CrCuAl₂ intermetallic (space group P4/mmm), neutral copper antisite on the aluminum site (CuAl), 32-site supercell by r²SCAN+rVV10 -> near-Fermi-level density of states (DOS, window half-width ≈ 0.4 eV) 0.467 states/eV per atom, DOS spin polarization near E_F 15.25 %, net spin magnetic moment per cell 20.77 μB, maximum site-projected spin moment 2.765 μB
Ir₂LaGeP (space group Cmme) by GGA-PBEsol -> near-Fermi-level density of states (DOS, window half-width ≈ 0.4 eV) 0.525 states/eV per atom
HfZr2Pt2NiAl3 (space group Amm2) by DFT-LDA -> near-Fermi-level density of states (DOS, window half-width ≈ 0.4 eV) 0.443 states/eV per atom
Pd4Au (space group Immm), neutral Pd vacancy (next to 1 Au and 11 Pd), 35-atom cell by GGA-PBEsol -> near-Fermi-level density of states (DOS, window half-width ≈ 0.4 eV) 1.488 states/eV per atom
Sr₅Ca₂ intermetallic (space group C2/m) by r²SCAN-L -> near-Fermi-level density of states (DOS, window half-width ≈ 0.4 eV) 1.260 states/eV per atom
CaZnSn (space group F-43m) by r²SCAN+SOC -> near-Fermi-level density of states (DOS, window half-width ≈ 0.4 eV) 0.105 states/eV per atom
AlNb₂C MAX phase (space group P6₃/mmc), lutetium substitutional on niobium (LuNb), 1/16 substitution by HSE -> near-Fermi-level density of states (DOS, window half-width ≈ 0.4 eV) 0.283 states/eV per atom
hafnium zirconium niobium sulfide (Hf₂ZrNbS₈) (space group Pm) by rev-vdW-DF2 -> near-Fermi-level density of states (DOS, window half-width ≈ 0.4 eV) 0.316 states/eV per atom
WPt₁₂Cu₃ intermetallic (space group P4/mmm) by HSE -> near-Fermi-level density of states (DOS, window half-width ≈ 0.4 eV) 0.592 states/eV per atom, shear modulus (VRH average) 81.23 GPa, VRH-averaged elastic modulus E 220.2 GPa, elastic stiffness c11 339.5 GPa, elastic stiffness c12 198.0 GPa, elastic stiffness c13 218.8 GPa
SrCa2Au (space group P4/mmm) by HSE -> near-Fermi-level density of states (DOS, window half-width ≈ 0.4 eV) 0.737 states/eV per atom
molybdenum rhenium sulfide (Mo₃Re₂S₁₀) (space group Cm) by HSE06+D3(BJ) (remark: doubtful: the average over energy may be far from the value at the Fermi level itself, and can even change the other way) -> near-Fermi-level density of states (DOS, window half-width ≈ 0.4 eV) 0.142 states/eV per atom
Ba₂SrIn intermetallic (space group P4mm), neutral barium antisite on the indium site (BaIn), 32-site supercell by GGA-PBEsol -> near-Fermi-level density of states (DOS, window half-width ≈ 0.4 eV) 1.220 states/eV per atom